[DFT-PBEsol] CuScS2 in P3m1: ΔEf = -1.35 eV atom⁻¹
[DFT-r2SCAN] α-strontium cyanamide: crystallographic density Dx = 3.18 g/cc, E_hull (compound itself excluded from the hull) = -416 meV/atom, E_coh = 5.73 eV atom⁻¹
[r2SCAN+rVV10] Sc2SnO2 in I4/mmm: elongation of the equilibrium crystal shape = 1.11, flatness of the Wulff construction = 1, area fraction of the dominant facet family in the Wulff shape = 51 %, area-weighted mean surface energy from the Wulff construction = 0.97 J m-2, E_f of a 5 nm nanoparticle = -2.589 eV atom⁻¹, sphericity (Wulff construction) = 0.90
[DFT-r2SCAN] Cu3Co9O16 in C222, native oxygen interstitial (O_i): E_bind (single O interstitial) = -1.78 eV, volume occupied by a single inserted O atom = 9.1 Å^3, net cell magnetic moment change ΔM for one added O atom = -0.02 μB, magnitude of the volume change on inserting one O atom = 9.07 Å^3
[DFT-r2SCAN] Zr4ZnSi (100) in P4/mcc: work function φ = 3.73 eV
[RPBE] HfZrW4 in F-43m (remark: −0.14 eV on another face): RPBE adsorption energy of C = 0.21 eV
[rev-vdW-DF2] cadmium perrhenate in P-3m1: ΔEf = -1.65 eV atom⁻¹
[r2SCAN+rVV10] Cu2GeTeS2 in Cc: calculated electronic band gap = 0.50 eV
[r2SCAN+rVV10] NbTe3 (101) in P21/m: specific surface energy = 0.13 J m-2
[DFT-r2SCAN] Rb2CuF5 in Pnma: cell volume per atom = 15.8 Å³/atom
[DFT-r2SCAN] SnGeO4 in Cmmm, neutral oxygen vacancy (VO): change in net magnetic moment per vacancy = 0.00 μB
[DFT-r2SCAN] Ga5As3Te3 in Pmm2: crystallographic density Dx = 5.43 g/cc, E_hull (compound itself excluded from the hull) = 19 meV/atom, E_coh = 3.10 eV atom⁻¹
[DFT-r2SCAN] chalcopyrite magnesium germanium phosphide (116) (remark: may be polar): specific surface energy = 0.89 J m-2
[DFT-r2SCAN] Ho2Hf2O7 in Fd-3m: cell volume per atom = 12.8 Å³/atom
[r2SCAN+rVV10] PbTi3O7 (100) in P21/m: specific surface energy = 0.86 J m-2
[DFT-r2SCAN] MgPa3O8 (111) in Pm-3m: work function φ = 3.40 eV